First-principles data

- metal-ferroelectric-metal stack of (111)-oriented Pca2_1 Hf0.5Zr0.5O2 and Ir(111) electrodes at zero bias, 6 cation planes thick, ordered alloy, fcc Ir strained to fit the film, abrupt single-domain model, polarization counted from cubic fluorite, with 1 O removed for each outermost cation at its top interface, polarized toward the top interface: LDA on r2SCAN+rVV10 geometries (remark: the same calculation in HSE06 missed its lab check) electron barrier (interface that the polarization points away from) 1.65 eV, electron barrier (interface that the polarization points toward) 1.09 eV, hole barrier (interface that the polarization points away from) 2.28 eV, hole barrier (interface that the polarization points toward) 2.83 eV
- a shorted capacitor of polar (Pca21) Hf0.5Zr0.5O2 (001) between N-ended TiN(111) electrodes, 8 cation planes thick, ordered alloy, rock-salt TiN strained to fit the film, abrupt single-domain model, polarization counted from cubic fluorite, with 1/2 O added and 1/2 H added for each outermost cation at its top interface, polarized away from the top interface: PBEsol with a finer k-mesh on r2SCAN+rVV10 geometries (remark: the same calculation in HSE06 missed its lab check; an electrode reconstructed) electron barrier (interface that the polarization points away from) 2.92 eV, electron barrier (interface that the polarization points toward) 3.94 eV, hole barrier (interface that the polarization points away from) 1.18 eV, hole barrier (interface that the polarization points toward) 0.15 eV
- (0001)-oriented wurtzite Al0.67Sc0.33N between shorted (110)-oriented molybdenum electrodes, 8 cation planes thick, ordered alloy with zigzag chains of the rarer cation, bcc Mo strained to fit the film, abrupt single-domain model, with 1 N removed and 1 O added for each outermost cation at its top interface, polarized away from the top interface: r2SCAN+rVV10 (remark: the same calculation in HSE06 missed its lab check) electron barrier (interface that the polarization points away from) 0.98 eV, electron barrier (interface that the polarization points toward) 1.46 eV, hole barrier (interface that the polarization points away from) 2.42 eV, hole barrier (interface that the polarization points toward) 1.94 eV